DFT results

Formula, Symmetry, System, Theory, Remark, Result, observed
Pt5SeS4, P42/m, (122) surface, r²SCAN, may be polar, surface energy 1.1 J/m2, -
In2 Li1 Pt2 Sn1, P6₃/mmc, -, r²SCAN, -, volume 19 Å³/atom, -
O4 Ti1 V1, I4₁md, -, r²SCAN+U, the magnetic order is undecided, largest atomic moment 0.82 μB; magnetisation 0.19 T; lead of parallel spins over the best other order 1 meV per magnetic atom, -
Ca2 Rh3 Sb1, R3̄m, (112̄3) surface plane, r²SCAN, -, work function 3.6 eV, -
Ca2Pt3In, R-3m, -, PBEsol, -, shear modulus 52 GPa; Young's modulus 135 GPa, -
Sc2 Se4 Sn1, R3̄m, -, r²SCAN+rVV10, -, net moment 0.0 μB/atom, -
In5 Li5 Ni3 O15 Zn2, Imm2, -, "a learned potential, quasi-harmonic to first order, on a structure that the potential relaxed and DFT didn't", -, thermal expansion along c at 300 K by a learned potential 11.3 10⁻⁶/K, -
hexagonal yttrium orthoaluminate, -, -, r²SCAN, -, energy of formation -3.5 eV/atom, "YAlO3 (perovskite, Pnma): formation enthalpy = -1813.4 kJ/mol (298 K)"